When BiInSe₂I (space group No. 160) (gap: HSE06, wavelength: 589, thickness: 500) is calculated with r2SCAN+rVV10 with independent particles and HSE06's gap, where absorption reaches 1 per μm, the absorption onset (α = 1 μm⁻¹) is 1.49 eV.
In the lab, LiFeO2 (I41/amd) shows an ordered moment of 4.5 μB (tetragonal, for Fe, 77 K). When gamma-LiFeO2 (space group I41/amd) is calculated with r2SCAN, the maximum magnetic moment on an individual atom is 3.84 μ_B, the μ_0M is 0.00 T and the min(E_non-FM) − E_FM is -234 meV per magnetic atom.
When Na2Mg2Br3Cl3 (space group R3) (compare: mixture) is calculated with PBEsol, the DFT energy gap at the PBEsol level is 3.86 eV.
We ran r2SCAN on intermetallic RhSn (space group No. 189) and found that its calculated energy band gap is 0.00 eV.
When Sr₂ZnTeO₆ (space group No. 87) is calculated with r2SCAN, the m_h* along the heaviest direction is 2.62 mₑ, the energy separation between the highest and second-highest valence bands at the VBM k-point is 0.31 eV, the minimum interband spacing to the next-higher band over near-edge electron states is 3.73 eV and the smallest separation ΔE_min to the next band for near-edge hole states is 0.00 eV.
When defect chalcopyrite mercury gallium selenide is calculated with r2SCAN+rVV10, averaged at 300 K, the avg. m_h* is 0.70 mₑ.
When yttrium aluminum carbide (Y₃AlC) (space group No. 221) is calculated with r2SCAN, the photon-energy span of the hyperbolic band is 0.00 eV, the CIELAB chroma C*_ab is 9, the lightness L* is 74, the color coordinate a* is 1, the yellowness (b*) is -9 and the solar absorptivity of a planar surface is 54 %.
We ran r2SCAN+rVV10 on cesium mercury telluride (Cs₄HgTe₂) (space group No. 156) and found that its net magnetic moment μ is 0.00 μ_B/atom.
We ran r2SCAN+rVV10 with independent particles and r2SCAN+rVV10's gap, at long wavelengths on sodium gold antimonide (Na₂AuSb) (space group No. 63) and found that its static birefringence Δn (IPA) is 1.826 and its static refractive index in the independent-particle approximation is 3.91.
When intermetallic LiCdGa (space group No. 194) is calculated with r2SCAN, the net magnetic moment μ is 0.00 μ_B/atom.
We ran r2SCAN+rVV10 on intermetallic Ti₂Ga₃ (space group No. 83) and found that its mass density is 6.61 g/cm³, its formation energy with respect to competing phases is -6 meV/atom, its atomization energy per atom is 4.31 eV per atom and its N(E_F) is 0.51 per eV per atom.
When calcium lead nitride (Ca₃PbN) (space group No. 62) is calculated with r2SCAN, the mass density is 4.60 g/cm³, the formation energy with respect to competing phases is 17 meV/atom, the atomization energy per atom is 3.68 eV per atom and the N(E_F) is 0.11 per eV per atom.
We ran BEEF-vdW on Sr₅Ca₄C₉S₃ (space group No. 4) and found that its mass density is 3.21 g/cm³.
When KNaPdTe2 (space group Cmc21) (no spin) is calculated with r2SCAN, the atomic volume is 32.2 Å³/atom.
When lithium samarium selenide (LiSmSe₂) (space group No. 166) is calculated with a fit to the RPA's screening (on r2SCAN's bands), the inverse screening length μ is 1.20 Å⁻¹.
We ran PBEsol against the same structure on beta-thorium tetrachloride (compare: structure) and found that its PBEsol energy relative to the lower-energy structure in its trial report is 14 meV/atom.